Computed values

Calculations on TiAu2Cd (Fm-3m, No. 225) with r2SCAN yield a density of 13.04 g/cc, an energy relative to the most stable decomposition products of 53 meV atom⁻¹, an energy of cohesion of 3.47 eV atom⁻¹ and a total density of states (TDOS) at EF of 0.55 per eV per atom. Calculations on Ca2AuBi (P21/m, No. 11) with PBE yield an E_f of -0.9 eV atom⁻¹.